Simulation summary

At the DFT-HSE06 level, hexagonal ZrAuAl intermetallic (P6₃/mmc, #194) shows a bulk modulus of 137 GPa.
According to PET-OMat-S+D3(BJ) (machine-learned potential), cubic niobium iron phosphide NbFeP (F4̄3m, #216) has a bulk modulus of 212 GPa.